Simulation summary

LAK on r2SCAN geometries run on amorphous In-Ga-Zn oxide (In:Ga:Zn = 4:1:1), O atom (bonded to 4 In; 2.88 Å from the defect) at an O vacancy (charge 0; the missing O was bonded to 2 In and 1 Ga; nearest metals Ga at 1.6 Å, In at 1.8 Å, In at 2.5 Å, In at 3.3 Å and In at 3.5 Å) (remark: such values missed their lab check; a learned potential made the glass) finished: ¹⁷O quadrupole coupling constant (C_Q) = 1.33 MHz
optB88-vdW//rev-vdW-DF2 run on AlFI2* → AlI2* + F* on D0₂₃-ZrAl3(110), Al-terminated (remark: the same calculation in rev-vdW-DF2 missed its lab check) finished: forward barrier Ea,fwd, referenced to the adsorbed reactant = 0.47 eV, saddle-point energy with respect to the gaseous reactant = -2.14 eV